{"formula": "BaTiF6", "sg": "Fm-3m", "xc": "DFT (PBEsol)", "computed band gap Eg [eV]": 4.97}